r2SCAN molecular dynamics gives the oxygen recoil atom in HfO2 (m-phase (baddeleyite), a < b < c, β = 99°, 3 hafnium neighbours, supercell of 192 atoms at 0 K, launched along [0.28 -0.91 -1], 45° from pointing at a bonded neighbour, closest approach of the path line 0.3 Å to the O atom 2.5 Å ahead) (remark: this method missed its lab check in oxides; the pseudopotentials are a few % off in the closest collision) a minimum recoil energy to leave any persistent lattice defect of 37.4 eV and a threshold displacement energy for Frenkel pair formation (not necessarily involving the struck atom) of 37.4 eV.